| Crystal | Symmetry | System | Functional | Remark | Net spin moment of the cell [μB] | Largest spin moment on one atom [μB] |
|---|---|---|---|---|---|---|
| lead titanate | P-1 | Sb-on-Pb substitution (Sb_Pb), 1 in 8 | PBEsol | doubtful | 0.333 | 0.062 |